CH₂CHC(O)CCHC* + O* -> CHCHC(O)CCHC* + OH* on Mo (110) | rev-vdW-DF2 | C-H distance in the transition state (breaking bond): 1.57 Å | H-O distance in the transition state (forming bond): 1.24 Å | magnitude of the transition state's imaginary frequency (rigid slab): 1494 cm-1 | net Bader charge on the adsorbate in the transition state: -3.73 e | zero-point correction to the forward barrier: -0.18 eV